## pristine Cu(111), reaction HfCp(NMe2)3 → C11H22HfN3* + H* (by C-H scission; HfCp(NMe2)3 = (cyclopentadienyl)tris(dimethylamido)hafnium) at a full inhibitor layer of trichloro(propyl)silane (bound by Si(nPr)Cl3 → SiC3H7Cl2* + Cl*; 2.0 per nm²), less one molecule per cell,, A = 1.48 nm² per cell
r2SCAN+rVV10 results
remark: an unconfirmed saddle; the inhibitors move aside, over an unknown barrier
Bader charge of the reacting Cu atom at the transition state: 0.07 e
Bader charge of the reacting C atom at the transition state: 0.56 e
Bader charge of the reacting H atom at the transition state: -0.22 e

## CH3C(CH2)CH3(ads) → CH3C(CH)CH3(ads) + H(ads) on Al-terminated Al3Ti(110)
RPBE//rev-vdW-DF2 results
remark: the surface itself rearranges
energy of the transition state relative to the gas-phase reactant: 1.71 eV

## Dy-doped tetragonal (P42/nmc) Hf0.5Zr0.5O2 with Dy on 12.5% of cation sites and compensating vacancies on 3.12% of O sites, zero stress, one Hf14Zr14Dy4O62 special quasirandom structure (SQS)
HSE06 on r2SCAN+rVV10 geometries results
remark: not checked against measurements; the tetragonal cell is distorted, and is tetragonal only on average; nearer to cubic than to tetragonal; 4f levels left out
highest filled level relative to the polar Pca21 phase's (aligned at the anions): -0.01 eV
lowest empty level relative to the polar Pca21 phase's (aligned at the anions): 0.28 eV

## bare Co(0001) surface, surface Co atom (bonded to 9 Co, and to Cl and Mo of the adsorbate; 0.3 Å above the adsorbate-free surface's top heavy atom) beside the adsorbed product of the step MoO2Cl* → MoO2* + Cl* (earlier: MoO2Cl2 dissociates at its bond to Cl), surface concentration Γ = 1.19 nm⁻²
r2SCAN ΔSCF on r2SCAN+rVV10 geometries results
remark: its lab check passed, but had no case like this; its calibration, in a metal, may not carry over; the product may have lower forms; about the mean of a spin-split line
core-level Co 2p3/2 binding energy (from the Fermi level, calibrated to one measured line): 778.29 eV

## bare Cu(111) surface relative to amorphous SiO2 with 4.1 OH nm⁻², initial uptake of tetrakis(dimethylamido)zirconium after the inhibitor acetylacetone (enol) (100 Pa; a layer with a one-molecule gap in each cell wherever it stays), at 10 Pa precursor
transition-state theory on optB88-vdW//r2SCAN+rVV10 (no better than guessing on published processes) results
remark: r2SCAN+rVV10 missed its lab check on sticking probabilities; first steps on ideal surfaces, not a film's selectivity; one patch of a glass that a learned potential made; the slab has a lower form; this approach missed its lab check on selectivity; uptake on Cu(111) may be too high; uptake on SiO2 may be too high
log10 of the uptake rate on Cu(111) over that on SiO2 (150 °C): 0.0
log10 of the uptake rate on Cu(111) over that on SiO2 (250 °C): -0.1
log10 of the uptake rate on Cu(111) over that on SiO2 (350 °C): -0.9

## an O vacancy near the interface of La-doped HfO2/SiO2 on Si(001), 4.8 Å into the amorphous HfO2 from interface 2, the first interface of SiO2 with HfO2, total charge +1, reaction: H in the O vacancy → the vacancy + H on a nearby anion
r2SCAN meta-GGA results
remark: one path at one site in one model; the products have a lower arrangement; only H's modes are counted; not checked against measurements
zero-point correction to the forward barrier (with hydrogen): -0.070 eV
zero-point correction to the forward barrier (with deuterium): -0.050 eV
zero-point correction to the reverse barrier (with hydrogen): -0.173 eV
zero-point correction to the reverse barrier (with deuterium): -0.123 eV
zero-point correction to the reaction energy (with hydrogen): 0.103 eV
zero-point correction to the reaction energy (with deuterium): 0.073 eV

## gas-phase dissociative ionization e⁻ + ZnEt(OSiH3) → ZnEt + SiH3O⁺ (rearranged) + 2 e⁻
r2SCAN-D4//ωB97X-D3(BJ) results
remark: not checked against measurements
thermochemical threshold energy at 0 K: 10.82 eV

## an isolated pair of neutral Xe and Re atoms, lowest electronic state found, relative to the separate atoms
scalar-relativistic CCSD(T) results
remark: not checked against measurements; lacks spin-orbit coupling, which matters here
interaction energy (1.2 Å apart): 145.2 eV
interaction energy (1.3 Å apart): 98.00 eV
interaction energy (1.4 Å apart): 66.31 eV
interaction energy (1.5 Å apart): 44.95 eV
interaction energy (1.6 Å apart): 30.64 eV
interaction energy (1.8 Å apart): 14.67 eV

## amorphous In-Ga-Zn-O (In:Ga:Zn = 5:1:6), Zn atom (bonded to 3 O and 1 H; to 4 O without the defect; 1.68 Å from the defect) at an O vacancy holding two H (charge +2; as one H on metal and a hydroxyl; the missing O was bonded to 1 In, 1 Ga and 1 Zn; nearest metals Zn at 1.7 Å, Ga at 2.0 Å, In at 2.8 Å, Zn at 3.3 Å and Zn at 3.3 Å)
HSE06 on r2SCAN geometries results
remark: such values missed their lab check; a learned potential made the glass
quadrupole coupling C_Q of ⁶⁷Zn: -19.5 MHz

## gas-phase dissociation MoCpF2 → MoF2 + Cp
PBE0-D3(BJ)//ωB97X-D3(BJ) results
remark: not checked against measurements; a ground state's spin is unsure
bond dissociation energy at 0 K: 3.53 eV

## TiO2 (anatase), stress-free, space group I41/amd, the ideal anatase cell's axes a ≤ b, single domain at 0 K and fixed strain
r2SCAN+rVV10 with PBEsol's Born charges and ε∞ results
remark: this method missed its lab check
permittivity between fields of ±1 MV/cm (along b): 57.3
polarization induced by 1 MV/cm (along b): 4.98 μC/cm²
energy density stored at 1 MV/cm (along b): 2.48 J/cm³

## bixbyite indium oxide, Cu dopant on an In site, charge +1, spin 3/2, on the In site with 6 O at a mean 2.18 Å, about C1 symmetry, nucleus: O with 1 Cu at 2.05 Å and 3 In at 2.17 to 2.22 Å, 2.05 Å from the atom with the most spin
r2SCAN on HSE06 geometries results
remark: the ground state is unsure
quadrupole coupling eQVzz/h of ¹⁷O: -3.20 MHz
net spin on the atom (in its Voronoi cell): 0.165 electrons

## germanium-doped wurtzite Zn0.67Mg0.33O (2.08% of the cation sites) with 2.08% compensating cation vacancies, stress-free, single Zn30Mg16GeO48 special quasirandom structure, collective polarization reversal through the hexagonal-BN-like intermediate
r2SCAN meta-GGA results
remark: not checked against measurements
switching barrier: 46.0 meV per formula unit
energy of the reversed state relative to the start, with the dopants left in place: 4.7 meV per formula unit
spontaneous polarization (half the charge switched along c): 80.4 μC/cm²

## Co vacancy on Si-terminated fluorite CoSi2(111), bulk-terminated, minimum-surface-energy termination
r2SCAN meta-GGA results
remark: this method missed its lab check on pure metals' adatoms; the saddle point is unconfirmed; this ideal face wouldn't be stable in equilibrium
migration barrier: 1.28 eV

## cubic rhodium silicide (space group #198), no grain boundaries, completely diffuse surface scattering, orientation average
RPBE + a Boltzmann size-effect model results
remark: not checked against measurements; its bulk resistivity comes from a calculation that missed its lab check; leaves out conduction by topological surface states
square-wire resistivity at 295 K (5 nm wide): 224 μΩ cm
square-wire resistivity at 295 K (10 nm wide): 149 μΩ cm
square-wire resistivity at 295 K (20 nm wide): 110 μΩ cm
square-wire resistivity at 295 K (50 nm wide): 86.1 μΩ cm

## aqueous reaction CH3COOH + Zn(OH)(OZn(OH)(H2O)2)(H2O)2 → Zn(OH)(OC(O)(CH3))(H2O)2 + Zn(OH)2(H2O)2, pure water as a continuum only, non-dissociated solutes at 1 mol/L
ωB97M-V/C-PCM//B3LYP-D4 results
remark: checked against only a few measurements
Gibbs energy of reaction at 25 °C: 30.9 kJ/mol